an independent-particle absorption spectrum (r²SCAN+rVV10, shifted to HSE06's gap) predicts that Sn₂InCl₅ (space group I4/mcm, tetragonal) has a double refraction for 589 nm light of 0.094, a refractive index n (λ = 589 nm) of 2.36 and a calculated absorption onset relative to the band gap of 0.16 eV.

an independent-particle absorption spectrum (r²SCAN+rVV10, shifted to HSE06's gap) gives YSr₃SbTe₃ (space group P4/mmm, tetragonal) a double refraction for 589 nm light of 0.042, a refractive index n (λ = 589 nm) of 3.17 and a calculated absorption onset relative to the band gap of 0.01 eV.

r²SCAN+rVV10 gives CdYCsSe₃ (space group Cmcm, orthorhombic) (gap: own, wavelength: 589, thickness: 500) a double refraction for 589 nm light of 0.189.

an independent-particle absorption spectrum (r²SCAN+rVV10, shifted to HSE06's gap) gives technetium trioxide fluoride (space group P2₁/c, monoclinic) a double refraction for 589 nm light of 0.464, a refractive index n (λ = 589 nm) of 2.35 and a calculated absorption onset relative to the band gap of 0.07 eV.

an independent-particle absorption spectrum (r²SCAN, shifted to HSE06's gap) predicts that Mo₂Hg₂O₇ (space group P-1, triclinic) has a double refraction for 589 nm light of 0.477, a refractive index n (λ = 589 nm) of 2.56 and a calculated absorption onset relative to the band gap of 0.32 eV.

an independent-particle absorption spectrum (r²SCAN+rVV10, shifted to HSE06's gap) predicts that PdBaS₂ (space group Cmcm, orthorhombic) has a double refraction for 589 nm light of 0.997, a refractive index n (λ = 589 nm) of 3.00 and a calculated absorption onset relative to the band gap of 0.68 eV.

an independent-particle absorption spectrum (r²SCAN, shifted to HSE06's gap) gives K₁₆O₉ (space group Immm, orthorhombic) a double refraction for 589 nm light of 0.024, a refractive index n (λ = 589 nm) of 1.73 and a calculated absorption onset relative to the band gap of 0.52 eV.

an independent-particle absorption spectrum (r²SCAN+rVV10, shifted to HSE06's gap) predicts that NbOClF (space group C2) has a double refraction for 589 nm light of 0.584, a refractive index n (λ = 589 nm) of 2.27 and a calculated absorption onset relative to the band gap of 0.27 eV.

an independent-particle absorption spectrum (r²SCAN, shifted to HSE06's gap) gives CdTc2O6S2 (space group P-3m1) a double refraction for 589 nm light of 0.781, a refractive index n (λ = 589 nm) of 2.44 and a calculated absorption onset relative to the band gap of 0.12 eV.

an independent-particle absorption spectrum (r²SCAN, shifted to HSE06's gap) predicts that Sn₂ClF₃ (space group P2₁3, cubic) has a double refraction for 589 nm light of 0.000, a refractive index n (λ = 589 nm) of 2.01 and a calculated absorption onset relative to the band gap of 0.02 eV.

an independent-particle absorption spectrum (r²SCAN, shifted to HSE06's gap) predicts that Ge₂ON₂ (space group Cmc2₁, orthorhombic) has a double refraction for 589 nm light of 0.096, a refractive index n (λ = 589 nm) of 1.93 and a calculated absorption onset relative to the band gap of 0.26 eV. When Ge2ON2 (phase not stated) is measured, the refractive index is 1.8 (film, GeO2 layer nitrided by long ammonia anneal).

an independent-particle absorption spectrum (r²SCAN+rVV10, shifted to HSE06's gap) predicts that Rb2RhCl4F (space group P4/mmm) has a double refraction for 589 nm light of 0.189, a refractive index n (λ = 589 nm) of 1.78 and a calculated absorption onset relative to the band gap of 1.32 eV.

DFT (r2SCAN) predicts that MgLi₂GeS₄ (space group P-42m, tetragonal) (gap: own, wavelength: 589, thickness: 500) has a double refraction for 589 nm light of 0.054 and an Abbe coefficient of 20.5.

an independent-particle absorption spectrum (r²SCAN, shifted to HSE06's gap) predicts that BaHgO2 (space group P6322) has a double refraction for 589 nm light of 0.200, a refractive index n (λ = 589 nm) of 2.05 and a calculated absorption onset relative to the band gap of 0.41 eV.

an independent-particle absorption spectrum (r²SCAN, shifted to HSE06's gap) predicts that Zn₂SrK₂O₄ (space group C2/m, monoclinic) has a double refraction for 589 nm light of 0.111, a refractive index n (λ = 589 nm) of 1.80 and a calculated absorption onset relative to the band gap of 0.08 eV.

an independent-particle absorption spectrum (r²SCAN+rVV10, shifted to HSE06's gap) predicts that Ca₂PI (space group R-3m, rhombohedral) has a double refraction for 589 nm light of 0.045, a refractive index n (λ = 589 nm) of 2.55 and a calculated absorption onset relative to the band gap of 0.33 eV.